When a parallel bilayer of InSe in AbbA BccB stacking (at -1% biaxial strain, sites lettered from the bottom, anions in capitals) is calculated with DFT-LDA (remark: not checked against measurements), the valence band edge E_v relative to the vacuum above the top surface is -5.851 eV and the conduction band edge with respect to the vacuum level above the slab is -4.617 eV.

When a Zn atom (neighbours O at 1.95, 1.97, 1.97 and 2.06 Å; H at 1.91 Å; nearest metal Zn at 2.89 Å; 1.91 Å from the defect) at interstitial H (charge 0; as H on metal; nearest metals Zn at 1.8 Å, Zn at 1.9 Å, In at 2.1 Å, Zn at 2.1 Å and In at 3.2 Å) in non-crystalline In–Ga–Zn oxide with [In]:[Ga]:[Zn] = 5:1:6 is calculated with r2SCAN meta-GGA (remark: a learned potential made the glass; the structure isn't a minimum in HSE06; this form is never the stable one in HSE06), the local s spin magnetization inside the PAW sphere is -0.005 electrons, the atomic p spin population (PAW sphere) is -0.005 electrons and the on-site d spin population (PAW sphere) is 0.033 electrons.

We ran HSE06 ΔSCF on r²SCAN geometries on the (F_i + Al_Ga) complex in IGZO (InGaZnO4) in No. 10 (Ga and Zn ordered in rows, charge -1, atom: O with 1 Ga at 1.81 Å, 1 Al at 1.90 Å, 2 Zn at 2.18 Å and 1 F at 2.27 Å, 1.9 Å from the defect) (remark: such values missed their lab check) and found that its O 1s core-level shift relative to the same site in the perfect crystal is -1.07 eV and its O 1s core-level shift with respect to the site-averaged pristine bulk value is -0.80 eV.

We ran r²SCAN on r²SCAN+rVV10 geometries on a Br atom (bonded to H, and to Hf of the surface) of intact adsorbed HBr on clean (-111) face of HfO2 in the monoclinic phase (at a coverage of 0.76/nm²) (remark: at best metastable, as a reacted form is lower) and found that its atoms-in-molecules (AIM) charge on Br in the ground state is -0.12 e, its Bader charge on Br in the core-hole state, including the charge of the hole is 0.41 e and its increase in the adsorbate's Bader electron population with the core hole (an overestimate of the charge transfer) is 0.15.

We ran r²SCAN + T-matrix and Boltzmann transport on C_O in α-alumina (charge state -1, 1 unpaired electron, free-carrier scattering neglected, defect concentration 1 × 10²⁰ cm⁻³) (remark: this method missed its lab check on dopants that give free carriers; leaves out scattering by the defect's spin or reorientation) and found that its avg. phonon-defect scattering rate (ΔM only, f = 2 THz) is 0.0015 ns⁻¹, its avg. phonon-defect scattering rate (ΔM only, f = 3 THz) is 0.0073 ns⁻¹, its avg. phonon-defect scattering rate (ΔM only, f = 4 THz) is 0.023 ns⁻¹, its avg. phonon-defect scattering rate (ΔM only, f = 6 THz) is 0.11 ns⁻¹, its avg. phonon-defect scattering rate (ΔM only, f = 8 THz) is 0.27 ns⁻¹ and its avg. phonon-defect scattering rate (ΔM only, f = 12 THz) is 5.4 ns⁻¹.

When the initial uptake of MoO2Cl2 after the inhibitor 3-hexyne (100 Pa; a full layer wherever it stays) on clean Pt(111) compared with amorphous HfO2 with an OH density of 6.7 nm⁻² (at 10 Pa precursor) is calculated with transition-state theory on r²SCAN+rVV10 (no better than guessing on published processes) (remark: this method missed its lab check on sticking probabilities; first steps on ideal surfaces, not a film's selectivity; one patch of a glass that a learned potential made; the limits are for a further step that takes 1 s or no time; this approach missed its lab check on selectivity; uptake on Pt(111) is rough), the lower limit of log10 of the uptake-rate ratio Pt(111)/HfO2 at 250 °C is -26.8, the lower limit of log10 of the uptake-rate ratio Pt(111)/HfO2 at 400 °C is -24.7, the lower limit of log10 of the uptake-rate ratio Pt(111)/HfO2 at 550 °C is -23.2, the upper bound on log10 of the uptake-rate ratio, Pt(111) to HfO2, at 250 °C is -18.5, the upper bound on log10 of the uptake-rate ratio, Pt(111) to HfO2, at 400 °C is -15.4 and the upper bound on log10 of the uptake-rate ratio, Pt(111) to HfO2, at 550 °C is -13.3.

We ran RPBE//rev-vdW-DF2 on the reaction CHNH* → HCN* + H* on Rh(111) and found that its forward activation barrier from the adsorbed reactant is 1.18 eV.

When the reaction Ru(chd)(CO)3 → Ru(chd)(CO)2* + CO (Ru(chd)(CO)3 = tricarbonyl(1,3-cyclohexadiene)ruthenium) at a full inhibitor layer of butanal (bound by butanal → C4H8O*; 0.9 per nm²) on amorphous Si3N4 film surface with NH2 and NH site densities of 4.3 and 4.3 nm⁻², respectively (lateral cell area 1.16 nm², under 10 Pa of gas) is calculated with transition-state theory on HSE06-D3(BJ)//r²SCAN+rVV10 (remark: not checked against measurements; an unconfirmed saddle; its edge-sharing tetrahedra may be unusually reactive; one patch of a glass that a learned potential made; the slab has a lower form; with estimated vibrations), the Arrhenius activation energy E_a with the adsorbed state as initial state, T = 250 °C is 1.69 eV, the log10 of the rate constant from the adsorbed state in s⁻¹ at 250 °C is -3.2, the base-10 logarithm of the reverse rate coefficient in s⁻¹ at 250 °C is 4.1 and the log10 of the probability of reaction per gas-surface collision at 250 °C is -13.6.

We ran ωB97X-D3(BJ) on gaseous LuF (name: lutetium monofluoride) and found that its Lu–F separation is 1.921 Å.

We ran RPBE//r²SCAN+rVV10 on the etch step (*Si)2(*SiCl)Si• + SF4(g) → (*Si)2(*SiCl)SiF + SF3(g) (the dangling bond taking F from SF4) on Si(100)(2×1)-Cl, one Cl atop each dimer atom (lateral cell area of 1.18 nm²) (remark: not checked against measurements) and found that its ΔE_ads before reaction (negative if bound) is 0.57 eV, its ΔE_r from isolated reactants to desorbed products is -1.69 eV, its ΔE_rxn (separated reactants → adsorbed products, before desorption) is -1.59 eV and its desorption energy of the product molecule is -0.09 eV.

When the reaction cyclo[CCH2CH(O)CHCHCH]* + O* → cyclo[CCHCH(O)CHCHCH]* + OH* on Mo(110) is calculated with harmonic transition-state theory on r²SCAN+rVV10//rev-vdW-DF2 (remark: the same calculation in rev-vdW-DF2 missed its lab check on barriers), the base-10 logarithm of the per-site forward rate constant in s⁻¹ at 200 °C and unit coverages is -1.4, the base-10 logarithm of the per-site forward rate constant in s⁻¹ at 300 °C and unit coverages is 1.2, the base-10 logarithm of the per-site forward rate constant in s⁻¹ at 400 °C and unit coverages is 3.0 and the 300 °C reverse rate constant per site at unit coverages, log10(k/s⁻¹) is 8.5.

We ran HSE06 hybrid DFT on Ga_i in gallium phosphide (GaP) (most stable geometry for each charge state) (remark: not checked against measurements) and found that its ε(+2/+1) − E_v is 0.55 eV, its pressure coefficient of ε(+2/+1) − E_V is -20 meV/GPa and its pressure derivative of the (+2/+1) level depth below the conduction-band minimum is 0 meV/GPa.

We ran ωB97M-V/SMD//B3LYP-D4 on the aqueous oxidation of the Si-H bond of Si(OSiH3)2(SiH3)-H (a cluster model of silicon's native oxide) by HO2⁻ (3 further explicit waters, etchant at 1 mol/L, multistep oxidation) (remark: this method missed its lab check) and found that its activation free energy at 25 °C (largest rise from the reactants or any earlier minimum) is 57.1 kJ mol⁻¹, its base-10 logarithm of the per-bond Eyring rate in s⁻¹ at 25 °C and an etchant concentration of 1 mol L⁻¹ is 2.8 and its log10 k_Eyring (second order, per bond, k in L mol⁻¹ s⁻¹, dilute limit, 25 °C) is 4.3.

We ran r2SCAN meta-GGA on a Si dangling bond with mixed back-bonding (two O, one Si) near SiO2-covered Si(001), model 2 (0.9 Å into the amorphous SiO2 from interface 1, total charge 0, reaction: Si• + HCl → Si-Cl + H) (remark: one path at one site in one model; a route with other bond changes is lower; only H's modes are counted; not checked against measurements) and found that its change in forward barrier height due to zero-point energy, for hydrogen is -0.177 eV, its zero-point energy contribution to the forward reaction barrier for deuterium is -0.125 eV, its zero-point energy correction to the reverse barrier for hydrogen is 0.014 eV, its zero-point shift of the backward barrier, ²H is 0.010 eV, its ZPE correction to ΔE_rxn with ordinary hydrogen (protium) is -0.190 eV and its ZPE(final state) − ZPE(initial state), D isotope is -0.135 eV.

When interstitial O in amorphous In-Ga-Zn-O with an In:Ga:Zn atomic ratio of 2:1:3 (at a site where it rests at charge 0 as a peroxide ion, with O bonded to Zn at 1.90 Å, Zn at 2.05 Å, and O bonded to Zn at 2.08 Å, Zn at 2.12 Å, In at 2.14 Å) is calculated with r2SCAN meta-GGA (remark: a learned potential made the glass; not checked against measurements, and a related check on crystals missed; the RPA puts such levels lower in energy; one site in one model), the E_c − ε(0/−2) is 0.83 eV.

We ran r²SCAN on r²SCAN+rVV10 geometries on intact adsorbed GaMe3 on pristine MgO (100) facet (at a coverage of 0.71/nm²) and found that its change in the vacuum energy level from the adsorbate-free to the adsorbate-covered surface is 0.35 eV.

We ran HSE06-D3(BJ)//r²SCAN+rVV10 on the etch step (*Ge)(*GeH)2GeH + HCl(g) → (*Ge)(*GeH)GeHCl + *GeH2 (HCl breaking the Ge-Ge chain bond) on (110) surface of germanium with every outermost atom terminated by a single hydrogen atom (periodic slab with a lateral area of 1.36 nm²) (remark: not checked against measurements) and found that its ΔE_ads prior to reaction (< 0 when bound) is -0.18 eV and its E_rxn (product minus isolated reactants) is 0.39 eV.

When a free-standing 1.1 nm thick (111) film of TiN in Fm-3m (9 atomic layers, both faces Ti-terminated, 300 K, current along [1-21]) is calculated with PBEsol on rescaled r²SCAN geometries (remark: not checked against measurements), the width-normalised Sharvin conductance G_Sh/W is 10.1 G₀/nm, the Sharvin conductance per unit area is 0.719 ×10¹⁵ S/m², the per-area ballistic conductance ratio (G/A)/(G/A)_bulk is 0.555, the ratio of electrical conductivity to that of the bulk for a common constant relaxation time is 0.208 and the ratio of majority-spin to total ballistic conductance is 46 %.

When gaseous Ru(allyl)2(CO) (name: bis(allyl)(carbonyl)ruthenium) is calculated with ωB97X-D3(BJ), the Hirshfeld charge on Ru is 0.40 e, the Hirshfeld charge on each allyl ligand is -0.15 e and the sum of Hirshfeld atomic charges over the CO ligand is -0.10 e.

We ran r²SCAN+rVV10 on the nonpolar orthorhombic Pbcn polymorph of HfO2 in which Gd occupies 3.12% and Sc occupies 3.12% of the metal sites while vacancies on 1.56% of the O sites maintain electroneutrality (unstressed, disorder represented by a single Hf30GdScO63 quasirandom cell) and found that its Q_Bader(Gd), mean is 2.20 e, its Q_Bader(Hf), mean is 2.73 e, its Q_Bader(Sc), mean is 2.14 e and its Q_Bader(O), mean is -1.37 e.

We ran LDA on r²SCAN+rVV10 geometries on a wurtzite ZnO(0001) capacitor with Ru(0001) electrodes under short-circuit boundary conditions (8 cation planes thick, hcp Ru strained to fit the film, abrupt single-domain model) (remark: not checked against measurements; carriers spilled into the film in r2SCAN+rVV10, so barriers and fields reflect a pinned band edge, not the interface) and found that its out-of-plane electric field E_film (negative if opposed to the polarization P) is 4.9 MV/cm.

We ran rev-vdW-DF2 on the reaction CHNH* → CNH* + H* on Al-terminated RuAl(100) and found that its carbon-hydrogen distance in the activated complex (bond being broken) is 1.90 Å, its absolute value of the transition-state imaginary frequency, frozen slab is 570 cm^-1, its transition-state net Bader charge of the adsorbate is -2.38 e and its zero-point energy contribution to the forward activation barrier is -0.16 eV.

When Ge_Te in paratellurite (tellurium dioxide) is calculated with r2SCAN meta-GGA, the nearest-neighbour Ge–O distance, charge state 0 is 1.75 Å, the germanium displacement from the lattice site in the 0 charge state is 0.53 Å, the nearest-neighbour Ge–O distance, charge state -2 is 1.93 Å and the germanium displacement from the lattice site in the -2 charge state is 0.02 Å.

When the reaction [C2H3O2]* + Ru(tmm)(CO)3 → [C2H3O2]Ru(tmm)(CO)2* + CO (Ru(tmm)(CO)3 = tricarbonyl(trimethylenemethane)ruthenium) at a full inhibitor layer of acetic acid (bound by AcOH → C2H3O2* + ½ H2; 6.8 per nm²), less one molecule per cell, on bare Co(0001) surface (lateral cell area: 1.47 nm²) is calculated with r²SCAN+rVV10 (remark: not checked against measurements; from a constrained structure, not a true saddle; the true top may be higher), the ΔE_TS (vs. separated reactants) is 1.50 eV and the activation barrier from the adsorbed state is 2.00 eV.

When gaseous SnMe3(NC4H8) (name: trimethyl(pyrrolidino)tin) is calculated with ωB97X-D3(BJ), the maximum C–Sn–N valence angle is 109 degrees.

When the gas-phase reaction Si(CH2Ph)(NMe2)3 → Si(NMe2)3 + CH2Ph is calculated with a collision-limit estimate on r²SCAN-D4//PBE0-D3(BJ) (remark: not checked against measurements), the upper limit of log10 k∞ (k∞ in s⁻¹) at 200 °C is -11.8, the upper limit of log10 k∞ (k∞ in s⁻¹) at 300 °C is -6.1 and the upper limit of log10 k∞ (k∞ in s⁻¹) at 400 °C is -2.1.

We ran B2GP-PLYP-D3(BJ)//ωB97X-D3(BJ) on dissociative electron attachment to gas-phase Mo(CO)2(PH3) producing Mo(CO)2⁻ and PH3 (remark: not checked against measurements) and found that its thermodynamic energy threshold E_thr at 0 K is 0.84 eV.

When an O atom (bonded to 2 In and 1 Ga; 2.95 Å from the defect) at an O vacancy holding one H (charge -1; as H on metal; the missing O was bonded to 1 In and 2 Ga; nearest metals Ga at 1.9 Å, Ga at 2.1 Å, In at 2.2 Å, In at 3.5 Å and Ga at 3.7 Å) in amorphous In-Ga oxide (In:Ga = 1:1) is calculated with LAK on r²SCAN geometries (remark: such values missed their lab check; a learned potential made the glass; metals trap two of the electrons, and in HSE06 such forms are almost never as stable as charge +1; the sign means little, as η is near 1), the nuclear quadrupole coupling constant C_Q of ¹⁷O is 4.89 MHz.

We ran LAK + Boltzmann transport with a constant mean free path on BaPb3 in No. 166 (r2SCAN lattice parameters and atomic positions) (remark: not checked against measurements) and found that its orbital magnetoresistance with the field perpendicular to the current (three-axis average, field × mean free path = 100 T nm) is 7.1 %, its orbital magnetoresistance with the field perpendicular to the current (three-axis average, field × mean free path = 1000 T nm) is 130 %, its longitudinal orbital MR ratio [ρ(B) − ρ(0)]/ρ(0) at Bℓ = 100 T nm, three-axis mean is 3.8 % and its longitudinal orbital MR ratio [ρ(B) − ρ(0)]/ρ(0) at Bℓ = 1000 T nm, three-axis mean is 46 %.

We ran r²SCAN-D4//ωB97X-D3(BJ) on the gas-phase ion-pair formation e⁻ + SbEtCl2 → SbCl2⁻ + C2H5⁺ + e⁻ (remark: not checked against measurements; a ground state's spin is unsure) and found that its thermodynamic energy threshold E_thr at 0 K is 8.72 eV.

When the (Vac_O + Vac_Hf) complex in ordered Hf0.5Zr0.5O2 in No. 7 (polar orthorhombic phase, Hf and Zr in alternate (001) planes, charge -3, spin 1/2, on the O site with 2 Hf and 1 Zr at a mean 2.11 Å, about C1 symmetry, nucleus: O with 2 Hf at 2.10 to 2.32 Å and 2 Zr at 2.14 to 2.25 Å, 2.25 Å from the atom with the most spin) is calculated with HSE06 hybrid DFT, the PAW-sphere p spin population of the atom is 0.016 electrons.

We ran r2SCAN meta-GGA on tetragonal (P42/nmc) HfO2 with Fe on 12.5% of the cation sites and compensating vacancies on 3.12% of the O sites (stress-free, one quasi-random Hf28Fe4O62 cell) (remark: not checked against measurements; the tetragonal cell is distorted, and is tetragonal only on average) and found that its shortest pseudocubic lattice parameter is 5.050 Å, its middle pseudocubic lattice parameter is 5.086 Å and its longest cell edge in the pseudocubic setting is 5.127 Å.